Computed values

At the DFT (r2SCAN) level, orthorhombic CuV2 (Fmmm) shows an a-axis length of 3.178 Å, a cell length b of 3.836 Å, a lattice constant c of 12.45 Å, a D_calc of 7.237 g/cm³, an average nearest-neighbour interatomic distance of 2.491 Å and a mean V–neighbor distance (14 nearest neighbors) of 2.719 Å.
According to r2SCAN+SOC, tetragonal PdNb2Si2 (P4/mbm) has a density of states within about 0.4 eV of the Fermi energy of 0.532 states/eV per atom.
At the hybrid DFT (HSE06) level, Bi substituting for Hf in HfSe (I41md) (1 in 18) shows a calculated occupied-unoccupied gap of 0.000 eV.
At the hybrid DFT (HSE06) level, Pd3NiSe6 (R3) shows a density of states within about 0.4 eV of the Fermi energy of 0.410 states/eV per atom.
According to DFT (r2SCAN), a neutral H_i center in monoclinic SnGe6Se3Te4 (Cm) (56-atom cell) has a largest host-atom relaxation distance of 0.621 Å.
According to HSEsol+SOC, an Y_Lu center in double perovskite BiLuSr2O6 (1 in 4) has a calculated width of the largest electronic gap close to E_F of 3.588 eV and a calculated occupied-unoccupied gap of 3.588 eV.
According to DFT (r2SCAN), tetragonal Ni2SrSb2(100) surface (P4/nmm) (8.9 Å film) has an average nearest-neighbour interatomic distance of 2.609 Å, a distance between the top and bottom atomic planes of the slab of 7.174 Å and a minimum atomic pair distance r_min of 2.458 Å.
According to hybrid DFT (HSE06), a S_N center (site 2 of 2) in orthorhombic MgCN2 (Pnma) (1 in 16) has a calculated width of the largest electronic gap close to E_F of 2.371 eV, a calculated occupied-unoccupied gap of 2.371 eV, a total spin moment m_s of the cell of 1 μ_B and a largest atomic spin magnetic moment of 0.159 μ_B.
According to DFT (PBEsol), a Pd_Ag center in chalcopyrite AlAgSe2 (1 in 10) has a total spin moment m_s of the cell of 1 μ_B and a largest atomic spin magnetic moment of 0.448 μ_B.
According to DFT (PBEsol), rhombohedral AlIn5AsP5 (R3) has a mean atomic volume of 24.8 Å3/atom.
According to DFT (LDA), a neutral F_i center in monoclinic Al5P4As (Cm) (50-atom cell, from the pure elements) (remark: doubtful: it includes the strain energy of another functional's geometry) has a formation enthalpy of -2.56 eV.
According to r2SCAN+D3(BJ), monoclinic InAgSr6 (C2/m) has a density of states within about 0.4 eV of the Fermi energy of 0.914 states/eV per atom.
According to MS0, the (100) surface of Ca2MgAsSb (Cmc21) (8.8 Å film) has an E_vac − E_CBM of 2.78 eV.
At the DFT (PBEsol) level, a Zn_Pt center in tetragonal NiPtRhW (I-4m2) (1 in 8) shows a substitution energy of 0.90 eV.
At the PET-OMat-S (machine-learned potential) level, Cd3Hg2S2Te3 (Cm) shows a bulk modulus B of 39 GPa.
At the DFT (r2SCAN) level, Pb substituting for In in Cu17In2 (R-3m) (1 in 4) shows a substitution energy of 0.57 eV.
According to DFT (r2SCAN), the (101) surface of BaCaGa (P4/nmm) (17.2 Å film) has a surface energy per unit area of 0.51 J/m².
According to DFT (PBEsol), a neutral B-on-Be antisite (11-fold site) in Be4B (P4/nmm) (40-atom cell) has a density of states within about 0.4 eV of the Fermi energy of 0.097 states/eV per atom.
According to DFT (LDA), PdCuBr6 (C2/m) (remark: doubtful: it includes the strain energy of another functional's geometry) has a formation energy of -0.59 eV/atom.
According to DFT (PBEsol), monoclinic AlBa2LiS4(001) surface (P21/m) (15.6 Å film) has a surface energy per unit area of 0.55 J/m².
At the HISS level, a S_O center (3-fold site) in orthorhombic SnSrO3 (Imma) (2.78% S) shows a calculated width of the largest electronic gap close to E_F of 4.096 eV and a calculated occupied-unoccupied gap of 4.096 eV. Measurements on SnSrO3 (Pnma) find an optical gap of 3.88 eV (298 K, direct allowed transition, undoped, UV-visible absorption).
At the PBEsol+U level, ZnMnAsO (P4mm) shows a largest atomic spin magnetic moment of 4.362 μ_B.
At the DFT (r2SCAN) level, a Ga_In center (8-fold site) in monoclinic In3Zn8La3 (C2/m) (1 in 6) shows a substitution energy of 0.02 eV.
According to DFT (r2SCAN), tetragonal Cu6YGe2 (P4/mmm) has an a-axis length of 4.028 Å and a lattice constant c of 8.006 Å.
According to hybrid DFT (HSE06), tetragonal RhLa3Se2(001) surface (I4/mmm) (8.9 Å film) has a calculated electronic band gap of 0.00 eV.
According to hybrid DFT (HSE06), tetragonal Co3FeSc4 (I4/mmm) has a density of states within about 0.2 eV of the Fermi energy of 0.277 states/eV per atom.
According to HSEsol, tetragonal Hg2SiS4(101) surface (I-42m) (15.1 Å film) has an ionisation energy of 6.87 eV.
At the DFT (LDA) level, NbWSi3C5 (P3m1) shows a density of states within about 0.4 eV of the Fermi energy of 0.308 states/eV per atom.
At the DFT (PBEsol) level, AuCuSeS3 (P21/m) shows a bulk modulus B of 45 GPa.
At the hybrid DFT (HSE06) level, a Li_Hg center (next to 4 Te) in trigonal ZnHg2STe2 (P3m1) (1 in 8) (remark: doubtful: the k-mesh, or the interpolation on it, may be too coarse) shows a total spin moment m_s of the cell of 0.000 μ_B and a largest atomic spin magnetic moment of 0.000 μ_B.
According to HSEsol, an isolated sheet of orthorhombic BaSeS (Cmcm) (3 layers) has a calculated electronic band gap of 1.87 eV.
According to DFT (PBEsol), a neutral Cd-on-Yb antisite in YbCu4Cd (F-43m) (24-atom cell) (remark: doubtful) has a density of states within about 0.4 eV of the Fermi energy of 0.411 states/eV per atom.